Computed values

trigonal Zn8S5Se3 (P3m1) by PBEsol => electron effective mass 0.14 electron masses
monoclinic Hf2ZrTiO8 (Cm), -1.5% [001] uniaxial strain by PBEsol => electron effective mass 1.00 electron masses
tetragonal Li2YInO4 (I-4m2) by PBEsol => electron effective mass 0.40 electron masses
cubic Na3LiO2 (Pn-3m) by r2SCAN+rVV10 => electron effective mass 0.41 electron masses
hexagonal LaH2Cl (P6/mmm) by PBEsol => electron effective mass 0.71 electron masses
GeSiO4 (P21), +3% biaxial strain in the (001) plane, other dimensions held by PBEsol => electron effective mass 0.56 electron masses
monoclinic WMoO6 (P21/m), ε = -3% along [001], all other strain components zero by PBE => electron effective mass 0.52 electron masses
hexagonal Al2TeSe (P63mc) by r2SCAN+D3(BJ) => electron effective mass 0.44 electron masses
monoclinic MgCd2Zn3O6 (Cm) by PBEsol => electron effective mass 0.12 electron masses
tetragonal MgZn4S5 (I-4m2) by LDA => electron effective mass 0.17 electron masses
NaLaPI (P4/mmm) by PBEsol (remark: doubtful: the gap is so narrow that the bands may be inverted) => electron effective mass 0.15 electron masses
Mg6ZnS7 (R-3m), +2% uniaxial strain along [0001] by PBEsol => electron effective mass 0.40 electron masses
rhombohedral Cd4HgS5 (R3m) by PW91 => electron effective mass 0.09 electron masses
monoclinic Sn3SiO8 (C2/m) by r2SCAN => electron effective mass 0.25 electron masses
tetragonal K2TaNbO6 (P4/mmm), shear strain of +5.4% between the [001] and [100] directions by PBEsol (remark: doubtful) => electron effective mass 0.40 electron masses
fluorite MgF2 by PBE => electron effective mass 0.49 electron masses